First-principles data

Fe4Pt4Ni5 (space group P-1), neutral Pt-on-Fe antisite defect (PtFe), 26-atom supercell, referenced to the pure elements by LDA (remark: doubtful: it includes the strain energy of another functional's geometry) => defect formation energy -0.2 eV
HfNbMnCo (space group F-43m), neutral Hf-on-Mn antisite defect (HfMn), 32-atom supercell, referenced to the pure elements by PBEsol => defect formation energy 1.9 eV